At the RPBE level, a single Ta adatom at a close-packed step of fcc Co(100) (remark: the adatom is metastable, as it's lower once it enters or rearranges the surface) shows a shortest distance to an Co atom at the bottom of the step of 2.39 Å, an adatom Bader charge at the step's foot of 0.77 e and a magnitude of the Hirshfeld spin moment at the step's foot of 0.83 μB. According to HSE06, S on As's site next to a vacancy of Ga in zinc-blende GaAs (space group F-43m) (charge -1, spin 1/2, about Cs symmetry, nucleus: Ga with 4 As at 2.43 to 2.48 Å, 2.43 Å from the atom with the most spin, mean of 2 alike) has a spin-up minus spin-down electron count in the atom's Voronoi cell of 0.008 electrons, an integrated s spin density inside the atomic PAW sphere of -0.002 electrons, a Np↑ − Np↓ in the atom's PAW sphere of 0.002 electrons and a d-orbital spin population in the atom's PAW sphere of 0.004 electrons. According to r2SCAN+rVV10, zinc blende GaN with Zn on 16.7% of the cation sites and Sn on 16.7% of the cation sites (stress-free, one quasi-random Ga32Zn8Sn8N48 cell) has a mean atomic charge of Ga from Bader analysis of 1.65 e, a mean atomic charge of Sn from Bader analysis of 2.01 e, a mean atomic charge of Zn from Bader analysis of 1.10 e and a mean atomic charge of N from Bader analysis of -1.62 e. According to B3LYP-D4/C-PCM, H2O2/HF oxidation of the Ge-Ge bond in GeH(GeH3)(OH)-GeH3, a cluster model of germanium, in water (1 mol dm⁻³ preassociated etchant, 3 further water molecules treated explicitly, oxidation in more than one elementary step) (remark: this method missed its lab check; ωB97M-V's barriers for Ge and SiGe are far above those from measured etch rates) has a free energy difference at 25 °C between the two points that fix the ωB97M-V barrier (upper minus lower) of 113.5 kJ mol⁻¹. At the CCSD(T)//ωB97X-D3(BJ) level, the gas-phase ion-pair formation e⁻ + Hnacnac → CH3NHC(CH2)CHC(CH3)NCH3⁺ (rearranged) + H⁻ + e⁻ (parent molecule: N,N'-dimethyl-2,4-pentanediimine (enamine)) (remark: not checked against measurements) shows a thermochemical threshold Eth(0 K) of 9.68 eV. According to r2SCAN with a full core hole, an O atom (neighbours Ga at 1.95 Å (which has 5 O), Zn at 2.09 Å (5 O), In at 2.11 Å (5 O), In at 2.15 Å (6 O)) in amorphous In-Ga-Zn-O (In:Ga:Zn = 2:2:1) (pristine structure from quench run 6, 1 eV line broadening, absolute energy scale set by the measured peak of ZnO) (remark: not checked against measurements; a learned potential made the glass) has an O K-edge absorption cross section at the 1st of 2 peaks of 1.08 Mb and a X-ray absorption cross-section σ at the 2nd of 2 O K-edge peaks of 0.96 Mb. According to rev-vdW-DF2, an ordered monolayer of the amine C4H11N (R-NH2 → RNH2*, R = butyl) on pristine m-ZrO2(001) (packing density 2.48 molecules/nm², 2 per supercell) (remark: this kind of calculation missed its lab check; such changes were mostly too negative; the surface may rebuild to a lower form; includes a rearrangement of the surface) has a vacuum level shift ΔE_vac on coating, excluding band bending of -1.51 eV. At the PBEsol ΔSCF on r2SCAN+rVV10 geometries level, a surface Si atom (bonded to O and 2 C, and to N of the adsorbate; 1.5 Å below the adsorbate-free surface's top heavy atom) beside reacted NH (turned into CH4N (with CH3 from the slab, on Si)) on trimethylsilylated α-cristobalite SiO2(101) (2.4 OSiMe3/nm², 2.4 OH/nm²) (at a coverage of 0.61/nm²) (remark: its lab check passed, but had no case like this; one of several forms of this termination; other products may be lower) shows an EB(Si 2p3/2) (adsorbate-free surface E_vac = 0, calibrated to one experimental line) of 106.18 eV and a Si 2p3/2 CLS relative to the substrate component of -1.40 eV. At the PBEsol on HSE06 geometries level, cobalt at the silicon position in disilicon dinitride oxide (space group #36) (charge -1, spin 2, about C1 symmetry, nucleus: Si with 1 O at 1.63 Å and 3 N at 1.68 to 1.74 Å, 3.06 Å from the atom with the most spin) (remark: the isotropic part lacks core polarization) shows an isotropic part of the ²⁹Si hyperfine tensor of -3.12 MHz and an anisotropic HF interaction constant b for ²⁹Si (defined by A∥ = a + 2b) of -0.61 MHz. At the DLPNO-CCSD(T)/CBS//B3LYP-D4 plus ωB97M-V/SMD solvation level, the aqueous cleavage of the Al-N bond of Al(OH)2(H2O)-NHAl(OH)2(H2O) (a cluster model of AlN) by water (3 further explicit waters, in pure water, hydrolysis) (remark: this method missed its lab check; the metal has fewer neighbors than in many solids, so may react far more easily than its film; the metal may hold too few waters; ωB97M-V's barriers on metals are below measured ones; forms with a further bridge, which can be much lower, were left out) shows a per-bond log10 TST rate (rate in s⁻¹) in water alone at T = 25 °C of 2.3. At the PBEsol level, the band of the antisymmetric Hf-O stretch of O bonded to three Hf and Ti (mixed with the Hf-O stretch of O bonded to Hf and Ti; Ti-O stretch of O bonded to three Hf and Ti; one mode per cell) at the reacting site after the step O-H* + TiCl4 → O-TiCl3* + HCl on hydroxylated m-HfO2(-111) with 2.3 terminal and 2.3 bridging OH groups per nm² (computational cell 1.3 nm² in area) (remark: not checked against measurements; the product may have lower forms; less sure, as it couples to atoms that were held) shows an absolute IR intensity A per cell (E-field perpendicular to the surface) of 7.1 km/mol. According to ωB97M-V//ωB97X-D3(BJ), the gas-phase abstraction Rh(MeCp)(chd) + Cl → Rh(cyclo[C(CH2)CHCHCHCH])(chd) + HCl (chd: 1,3-cyclohexadiene) (remark: this method missed its lab check on transition metals' reaction enthalpies) has a heat of reaction ΔH at 298 K of -47.2 kJ mol⁻¹, a ΔG_rxn (100 °C, 1 bar) of -56.1 kJ mol⁻¹, a ΔG_rxn (200 °C, 1 bar) of -58.7 kJ mol⁻¹, a ΔG_rxn (300 °C, 1 bar) of -61.4 kJ mol⁻¹ and a ΔG_rxn (400 °C, 1 bar) of -64.1 kJ mol⁻¹. According to r²SCAN, BP:Ge (F-43m, [Ge] = 2.7×10²¹ cm⁻³, 6.25% of the B sublattice) (periodically doped with neutral impurities, r2SCAN cell parameters from before doping, excluding SOC) (remark: not checked against measurements) has a doping-induced valence band edge shift (aligned at the host cores) of -0.050 eV, a band-unfolding weight of the VBM state of 97 %, a proportion of the VBM wavefunction residing on Ge of 4.2 %, a host-core-aligned shift of the conduction band minimum (CBM) with doping of -0.230 eV, a band-unfolding weight of the CBM state of 93 % and a fraction of the conduction band edge state on germanium of 8.4 %. At the r2SCAN + harmonic transition-state theory level, an ordinary bond between two Si atoms near the SiO2/Si(001) boundary in model 2 (1.9 Å into the Si from interface 1, total charge +1, reaction: Si-H-Si → Si-Si + H on a nearby anion) (remark: one path at one site in one model; only H's modes are counted; no tunnelling; not checked against measurements) shows a kH/kD for the forward reaction at 125 °C of 1.9 and a kH/kD for the forward reaction at 400 °C of 1.6. At the HSE06 level, interstitial H near the interfaces of the Si(001)/SiO2/ZrO2 stack (2.4 Å into amorphous ZrO2 from interface 2 = first SiO2/ZrO2 boundary, +1 state bonded to 1 O, -1 state bonded to 2 Zr) (remark: one site in one model; a metastable level; the H stays a proton, with its electrons on the stack's own atoms; this method missed its lab check) shows an E(0/-1) − EV, with EV of Si of 0.19 eV, an Ec − E(0/-1), Si of 0.94 eV, a (0/-1) charge transition level above the a-SiO2 VBM of 3.66 eV, a depth of the (0/-1) defect level below the conduction band edge of amorphous SiO2 of 3.82 eV, a (0/-1) charge transition level above the a-ZrO2 VBM of 3.32 eV and a depth of the (0/-1) defect level below the conduction band edge of amorphous ZrO2 of 1.74 eV. According to PBEsol ΔSCF on r2SCAN+rVV10 geometries, an N atom (in C8H26HfN4; bonded to 2 C and Hf; one of 2 alike) of reacted Hf(NMe2)4 (turned into C8H26HfN4 (with H2 from the slab, on O)) on β-phase Ga2O3 (010) facet with a hydroxyl layer of 5.8 terminally bound and 5.8 bridge-bonded OH per nm² (at a coverage of 0.73/nm²) (remark: its lab check passed, but had no case like this; other products may be lower) has an EB(N 1s) (adsorbate-free surface E_vac = 0, calibrated to one experimental line) of 402.99 eV. According to HSE06, vanadium at the gallium position in gallium(III) antimonide (lowest-energy configuration for each charge state) (remark: not checked against measurements) has a change in defect formation energy at -1.5% volumetric strain under hydrostatic deformation, charge state 0 of 17 meV, a change in defect formation energy at +1.5% volumetric strain under hydrostatic deformation, charge state 0 of -16 meV, a strain-induced change in formation energy of the defect in charge state 0, most favourable orientation, (001) biaxial strain of -2% of 11 meV, a strain-induced change in formation energy of the defect in charge state 0, most favourable orientation, (001) biaxial strain of +2% of -34 meV, a ΔE_form (-1% strain, uniaxial stress ∥ [110], q = 0, most stable orientation) of 4 meV and a ΔE_form (+1% strain, uniaxial stress ∥ [110], q = 0, most stable orientation) of -8 meV. According to LAK + Landauer transport, Mg at the Σ9 (114)[1-10] symmetric tilt grain boundary in fcc Cu (substituting for Cu, 3.69 solute atoms per nm²) (remark: the same calculation in r2SCAN missed its lab check on pure metals' clean boundaries; a lower structure may exist; may not be converged) has a solute-induced increase in specific grain boundary resistance of 0.019 fΩ m², an areal resistance of 0.141 fΩ m², a mean electron reflection probability of 13.7 % and an areal Landauer conductance of 0.9750 ×10¹⁵ S/m². According to ωB97M-V/SMD//B3LYP-D4, the aqueous cleavage of the Si-Ge bond of Si(OH)2-Ge on an edge of a ten-atom cage cut from silicon and capped with H, as on a (100) face, with Si elsewhere (a cluster model of SiGe) by HF2⁻ (3 extra explicit H2O, [etchant] = 1 M, associative pathway) (remark: this method missed its lab check) has a ΔEel(separated reactants → product complex) of -136.3 kJ mol⁻¹. At the ωB97X-D3(BJ) level, the gas-phase silylation Mo(CH2CHCH2)Cp(CO)2 + SiH2Cl2 → Mo(SiHCl2)Cp(CO)2 + CH3CHCH2 shows a length of the reacting Mo–C bond in the first reactant of 2.20 Å, a first-reactant Mayer bond order for the Mo–C bond that undergoes reaction of 1.98, a first reactant's Hirshfeld charge on molybdenum of 0.38 e, a reacting H-Si bond distance in reactant 2 of 1.47 Å and a Mayer bond index for the H-Si bond that reacts in the second reactant of 0.94. At the r2SCAN+rVV10 level, the band of the rock of SH2 bonded to Zn (mixed with the wag of SH2 bonded to Zn; the higher in wavenumber of 2 such; one mode per cell) at the reacting site after the step S-H* + HfCl4 → S-HfCl3* + HCl on sphalerite-type ZnS(110) with a 2:1 mix of molecular and dissociated (SH + H) H2S, totaling one molecule per surface Zn (computational cell 1.2 nm² in area) (remark: the product may have lower forms) shows a harmonic wavenumber of 638 cm⁻¹ and a ν̃_harm with H replaced by ²H of 458 cm⁻¹. According to r²SCAN, a Ga dangling bond with three N back-bonds plus an added H atom near the interface between SiO2 and the polar faces of GaN (0.6 Å deep in GaN, interface 1, Ga-face (0001) GaN/SiO2) (remark: one site in one model; a lower structure may be missing; not checked against measurements) has a H binding energy, interstitial reference 4.8 Å into the GaN (positive = bound), EF at the GaN midgap of 1.03 eV and a ΔEb (positive if bound) with respect to H_i 4.8 Å deep in the GaN, EF = E_CBM(GaN) of 2.99 eV. According to r2SCAN on HSE06 geometries, Ga on Al's site next to a vacancy of Al in wurtzite AlN (space group P63mc) (charge 0, spin 3/2, about Cs symmetry, nucleus: Al with 4 N at 1.86 to 1.89 Å, 1.86 Å from the atom with the most spin, mean of 2 alike, the higher in isotropic coupling's size of 2 such) has an e²qQ/h of ²⁷Al of -2.73 MHz and a spin-up minus spin-down electron count in the atom's Voronoi cell of -0.002 electrons. According to PBEsol, the band of the Hf-O stretch of O bonded to Hf and three Mg (mixed with the Mg-O stretch of O bonded to Hf and three Mg; one mode per cell) at the reacting site after the step O-H* + Hf(NMe2)4 → O-Hf(NMe2)3* + HNMe2 on hydroxylated MgO(111) at a bridging-OH coverage of 13.1 per nm² (computational cell 0.9 nm² in area) (remark: not checked against measurements; the product may have lower forms) has an absolute IR intensity A per cell (E-field perpendicular to the surface) of 120 km/mol.